Calculated properties

crystal & space group & theory & result \\
\hline
CeCu2Zn3 & P6/mmm & r2SCAN meta-GGA & nearest-neighbour bond length d(Cu–Zn) 2.58 Å; nearest-neighbour bond length d(Ce–Cu) 3.00 Å \\
InAuSr$_2$ & P2$_1$/m, #11 & r2SCAN meta-GGA & nearest-neighbour bond length d(Au–In) 2.85 Å; nearest-neighbour bond length d(Sr–Au) 3.36 Å \\
BiPt2Te3 & P-3m1 & r2SCAN+rVV10 & nearest-neighbour bond length d(Pt–Te) 2.66 Å; nearest-neighbour bond length d(Bi–Pt) 2.82 Å \\
Au$_2$Cs$_6$BrCl$_3$ & C2/m, #12 & r2SCAN+rVV10 & nearest-neighbour bond length d(Cs–Cl) 3.46 Å; nearest-neighbour bond length d(Cs–Au) 3.57 Å; nearest-neighbour bond length d(Cs–Br) 3.58 Å \\
NaKSe$_3$ & Cmc2$_1$, #36 & r2SCAN+rVV10 & Se–Se nearest-neighbor distance 2.39 Å; nearest-neighbour bond length d(Na–Se) 2.99 Å; nearest-neighbour bond length d(K–Se) 3.24 Å \\
RhHgNaF$_6$ & P-31c, #163 & r2SCAN meta-GGA & nearest-neighbour bond length d(Rh–F) 1.98 Å; nearest-neighbour bond length d(Na–F) 2.24 Å; nearest-neighbour bond length d(Hg–F) 2.32 Å \\
Zn$_2$Pt$_2$ZrMg & P-3m1, #164 & r2SCAN meta-GGA & nearest-neighbour bond length d(Pt–Zn) 2.52 Å; nearest-neighbour bond length d(Mg–Zn) 2.85 Å; nearest-neighbour bond length d(Zr–Pt) 2.93 Å \\
Rh$_4$Mg$_3$Ca & P4/mmm, #123 & r2SCAN meta-GGA & nearest-neighbour bond length d(Mg–Rh) 2.69 Å; nearest-neighbour bond length d(Ca–Rh) 2.80 Å \\